InGaSb (P63/mmc) / GGA-PBEsol (remark: doubtful: the cell and its end members may not have kept one structure) / formation energy referenced to the P63/mmc phases of In2Sb and Ga2Sb 4.842 meV per atom
FePtNi2 (No. 22) / HSE / DOS within ~0.4 eV of E_F 0.287 states/eV per atom / spin polarization around the Fermi energy -34.71 % / highest spin magnetic moment among all atomic sites 3.574 μ_B